DFT results

r2SCAN gives La2Ga4O9 [Pbam] a mean Bader basin volume (La) of 20.1 Å³, a mean Bader basin volume (Ga) of 7.9 Å³ and a mean Bader basin volume (O) of 14.0 Å³.
r2SCAN+U predicts that sodium plutonium fluoride (NaPu2F9) [#9] has a mean Bader basin volume (Na) of 9.1 Å³, a mean Bader basin volume (Pu) of 14.2 Å³ and a mean Bader basin volume (F) of 13.7 Å³.
r2SCAN predicts that the Ba-Au-Zn-Sn compound Ba2Au6ZnSn [#12] has a mean Bader basin volume (Ba) of 28.4 Å³, a mean Bader basin volume (Au) of 27.6 Å³, a mean Bader basin volume (Zn) of 13.8 Å³ and a mean Bader basin volume (Sn) of 22.7 Å³.
r2SCAN gives strontium aluminum sulfide (SrAl4S7) [#31] a mean Bader basin volume (Sr) of 22.9 Å³, a mean Bader basin volume (Al) of 5.1 Å³ and a mean Bader basin volume (S) of 33.5 Å³.
r2SCAN predicts that the Sc-Cu-Ag compound Sc8CuAg2 [#12] has a mean Bader basin volume (Sc) of 15.4 Å³, a mean Bader basin volume (Cu) of 37.5 Å³ and a mean Bader basin volume (Ag) of 38.7 Å³.
r2SCAN+U+rVV10 predicts that CsCuCo2Cl8 [R-3] has a mean Bader basin volume (Cs) of 36.1 Å³, a mean Bader basin volume (Cu) of 9.5 Å³, a mean Bader basin volume (Co) of 12.5 Å³ and a mean Bader basin volume (Cl) of 28.0 Å³.
r2SCAN predicts that ScMgRuPd [P4mm] has a mean Bader basin volume (Sc) of 10.2 Å³, a mean Bader basin volume (Mg) of 5.5 Å³, a mean Bader basin volume (Ru) of 24.6 Å³ and a mean Bader basin volume (Pd) of 24.4 Å³.
r2SCAN+rVV10 gives BaTeS2 [Imm2] a mean Bader basin volume (Ba) of 26.8 Å³, a mean Bader basin volume (Te) of 34.3 Å³ and a mean Bader basin volume (S) of 30.3 Å³.
r2SCAN gives the Ca-Zn-Al compound CaZn2Al5 [#71] a mean Bader basin volume (Ca) of 14.7 Å³, a mean Bader basin volume (Zn) of 25.6 Å³ and a mean Bader basin volume (Al) of 16.1 Å³.
r2SCAN gives BaNi2Al5 [Immm] a mean Bader basin volume (Ba) of 25.4 Å³, a mean Bader basin volume (Ni) of 29.2 Å³ and a mean Bader basin volume (Al) of 12.5 Å³.
r2SCAN gives the Ca-Pd-In compound Ca6Pd5In [#71] a mean Bader basin volume (Ca) of 13.9 Å³, a mean Bader basin volume (Pd) of 31.1 Å³ and a mean Bader basin volume (In) of 32.2 Å³.
r2SCAN predicts that SrCaLaSbO6 [Pc] has a mean Bader basin volume (Sr) of 16.6 Å³, a mean Bader basin volume (Ca) of 11.0 Å³, a mean Bader basin volume (La) of 18.7 Å³, a mean Bader basin volume (Sb) of 8.8 Å³ and a mean Bader basin volume (O) of 14.3 Å³.